crystal & symmetry & system & method & calculated band gap [eV] \\
\hline
Zn3Fe2 & No. 164 & - & HSE & 0.00 \\
CaB2HfO6 & No. 167 & -2.4% biaxial strain in the (0001) plane & rev-vdW-DF2 & 5.05 \\
SnHgAg2S2Se2 & No. 42 & +2.4% biaxial strain in the (001) plane & PBEsol0 & 1.08 \\
RhMgTlI6 & No. 149 & - & r²SCAN-L & 1.23 \\